Computed values

| Crystal | Space group | Case | Method | Result |
|---|---|---|---|---|
| As3 In6 P2 Sb1 | Pmm2 | - | PBEsol | cell volume per atom 28.2 Å3/atom |
| Co1 Nb1 | P2/m | - | PBEsol | electronic density of states near the Fermi level (within about 0.4 eV) 1.141 states/eV per atom |
| Ca1 Sn1 Zn1 (101̄0) surface | P6₃mc | 16.0 Å slab | r2SCAN | E_vac − E_F 4.22 eV |
| As1 I6 Li2 Tl1 | R3̄ | - | HSE06 | calculated energy gap 2.63 eV |